GaAl2 in I4/mmm, at 7.5 GPa; DFT (PBE) (remark: without LO-TO splitting); ω_max(Γ) 325 cm-1
strontium lanthanum hafnium oxide (SrLa2HfO6) in P2_1/c, #14; MACE-MPA-0 (machine-learned potential) (remark: without LO-TO splitting); ω_max(Γ) 634 cm-1
bismuth antimonide (Bi2Sb) in C2/m, #12; MACE-MPA-0 (machine-learned potential) (remark: without LO-TO splitting); ω_max(Γ) 131 cm-1
indium scandium nitride (InSc2N3) in Immm, #71; DFT (PBEsol) (remark: without LO-TO splitting); ω_max(Γ) 547 cm-1